Calculated properties

We ran r2SCAN meta-GGA on hexagonal Nb2W3C2N3 [P-6m2] (+2% biaxial strain in the (0001) plane) and found that its lattice constant a is 2.991 Å, its cell parameter along the c axis is 14.20 Å, its theoretical density is 12.13 g cm⁻³, its nearest-neighbor distance averaged over all atoms is 2.202 Å, its smallest first-neighbour distance of nitrogen is 2.197 Å and its longest N bond length in the first coordination shell is 2.261 Å.

We ran GGA-PBEsol on Ta3Nb3Ge2 [R32] (-0.75% uniaxial strain along [0001]) and found that its D(E) averaged from about 0.2 eV below to about 0.2 eV above EF is 1.209 states/eV per atom, its energy difference ΔE with respect to the unstrained lattice is 0.496 meV per atom and its σ_uniaxial (tensile > 0) is -1.209 GPa.

We ran SevenNet-l3i5 (machine-learned potential) on monoclinic ordered Hf0.5Zr0.5O2 [P21/c] and found that its cell volume per atom is 13.0 Å^3/atom.

When a two-dimensional structure of C is calculated with PET-OMAD-S (machine-learned potential), the lowest ω_opt(Γ) (< 0 if imaginary) is 873.9 1/cm.